Calculated properties

SOGGA gives B substituting for C in Co3GaC (space group Pm-3m) (1 in 7) a D(E) averaged from about 0.4 eV below to about 0.4 eV above E_F of 0.797 states/eV per atom.